| formula | symmetry | theory | result |
|---|---|---|---|
| BaLa<sub>4</sub>In<sub>5</sub> | P4/mmm | DFT (r2SCAN) | imaginary part of the interband dielectric function at 3 eV 8.3; imaginary part of the interband dielectric function at 5 eV 5.2 |
| Nb<sub>5</sub>As<sub>3</sub> | Pnma | DFT (r2SCAN) | formation enthalpy -0.67 eV/atom |